Calculated properties

compound & space group & system & method & remark & result \\
\hline
TaZnSi₂ & P4/mmm, no. 123 & - & r2SCAN+rVV10 & - & near-Fermi-level density of states (DOS, window half-width ≈ 0.2 eV) 0.590 states/eV per atom \\
CuInGe & F-43m & on the lattice of LiInGe & LAK & - & near-Fermi-level density of states (DOS, window half-width ≈ 0.2 eV) 0.219 states/eV per atom; mean magnitude of the group velocity on the Fermi surface 8.883 10⁵ m/s \\
diiron carbide & I4/mcm, no. 140 & on the lattice of Fe2B & PBEsol+DMFT & - & largest persistent d-electron local moment in the paramagnet 1.175 Bohr magnetons; max. d-shell μ_inst 2.096 Bohr magnetons; mass enhancement factor 2.604 \\
TiAu₂Ga & Fm3̄m, no. 225 & - & DFT-LDA & without LO-TO splitting & highest phonon wavenumber at q = 0 (without LO–TO splitting) 170 cm-1 \\
InGaAl₃N₅ & R3m, no. 160 & -1.5% biaxial strain in the (0001) plane & r2SCAN meta-GGA & - & lattice parameter a 3.142 angstrom; length of lattice vector c 39.72 angstrom; crystal density 4.923 g cm⁻³; average nearest-neighbor distance 1.905 angstrom; minimum first-shell distance around Ga 1.943 angstrom; largest Ga–ligand distance in the first coordination shell 1.951 angstrom \\
Pb₃Ge₅ & Amm2, no. 38 & +2.25% biaxial strain in the (010) plane & HSEsol+SOC & - & theoretical band gap 0.0 eV \\
Ni₄AuIn₃ & P4/mmm, no. 123 & - & PBEsol+DMFT & - & largest persistent d-electron local moment in the paramagnet 0.058 Bohr magnetons; max. d-shell μ_inst 0.946 Bohr magnetons; mass enhancement factor 1.342 \\
CuAuZnSiSe₄ & I4̄, no. 82 & - & r2SCAN meta-GGA & - & average electron effective mass 0.09 m_0 \\